Q: What does HSE06@PBE give for the (110) surface of BN (F-43m) (6.4 Å film)?
A: The electron affinity (EA) is 3.79 eV.
Experiment gives BN (cubic, F-43m) an electron affinity of -0.3 eV.

Task: estimate the DFT (LDA) result for the (11-20) surface plane of ordered Mg0.5Zn0.5Se (R3m, rhombohedral) (film 12.4 angstroms in thickness).
Answer: electron affinity (EA) 4.18 eV